According to r²SCAN, La3Ga2Al3O12 (space group #142) has a formation energy of -3.19 eV per atom.
According to r²SCAN, a Ti2SnO6(201) slab (space group #12) has an ionization energy of 7.98 eV.
At the r²SCAN level, CoNiGa8 (space group I4/mmm) shows a density of 6.64 g/cm³, a cohesive energy of 3.31 eV/atom and a states at Fermi level of 0.497 per eV per atom.
According to r²SCAN, a BeSb2(111) slab (space group #92) has a surface energy of 0.63 J/m².